Calculated properties

We ran GGA-PBEsol on a neutral Si interstitial in SnGeSi4N8 (space group I-4) (56-atom cell) (remark: doubtful: the cell isn't fully relaxed) and found that its calculated widest gap near the Fermi level is 1.026 eV and its calculated gap between filled and empty levels is 1.026 eV.

When Cu<sub>2</sub>AgCo (space group #160) is calculated with EAM (force field), the shear modulus (Hill average) is 32.75 GPa, the Young's modulus (Hill average) is 90.53 GPa, the elastic constant C11 is 182.7 GPa, the elastic constant C12 is 101.3 GPa, the elastic constant C13 is 92.05 GPa and the elastic constant C33 is 218.4 GPa.